First-principles data

crystal, space group, case, experiment, method, remark, result
As7Ga3In4, "R3m, #160", R3m order with 14% unlike pairs, -, DFT (PBE), -, mass density 5.217 g/cm^3; nearest-neighbor distance averaged over all atoms 2.570 Å; cell parameter a 4.246 Å; c 72.97 Å
Cu2HfO6W, "R-3, #148", -, -, DFT (PBEsol), -, mass density 8.757 g/cm^3; nearest-neighbor distance averaged over all atoms 1.960 Å; cell parameter a 5.198 Å
AlBN4Sc2, "Cm, #8", -, -, DFT (PBEsol), -, mass density 3.463 g/cm^3; nearest-neighbor distance averaged over all atoms 1.761 Å; cell parameter a 10.71 Å; cell parameter along the b axis 3.221 Å; c 6.013 Å; β (conventional cell) 121.8 °
B2 iron rhodium, -, -4.5% biaxial strain in the (001) plane, -, DFT (PBEsol), -, mass density 10.22 g/cm^3; nearest-neighbor distance averaged over all atoms 2.568 Å; distance from rhodium to the closest atom in its first coordination shell 2.568 Å; maximum first-shell bond length around rhodium 2.568 Å; out-of-plane strain ε_⊥ for the (001) orientation 8.570 %
B2Ga2N3P, "P3m1, #156", -, -, PBE+D3(BJ), -, mass density 4.211 g/cm^3; nearest-neighbor distance averaged over all atoms 1.886 Å; cell parameter a 2.631 Å; c 15.39 Å; mean distance between the Ga site and its first-shell neighbors 2.522 Å
ordered Si0.5Ge0.5, "Cm, #8", -, -, DFT (PBE), -, mass density 3.811 g/cm^3; nearest-neighbor distance averaged over all atoms 2.402 Å; cell parameter a 13.14 Å; cell parameter along the b axis 3.960 Å; c 9.695 Å; β (conventional cell) 119.5 °
PbTe2Zn, "R-3m, #166", -, -, DFT (r2SCAN), -, mass density 7.611 g/cm^3; nearest-neighbor distance averaged over all atoms 2.994 Å; cell parameter a 4.296 Å; c 21.61 Å; average distance from the Pb site to its 6 nearest neighbors 3.230 Å
MnS, P63/mmc, -, "MnS (α, Fm-3m): density = 3.99 g/cm³ (pycnometry)", DFT (PBEsol), not the ground state, mass density 5.829 g/cm^3; nearest-neighbor distance averaged over all atoms 2.319 Å; cell parameter a 3.170 Å; c 5.696 Å; average distance from the Mn site to its 8 nearest neighbors 2.451 Å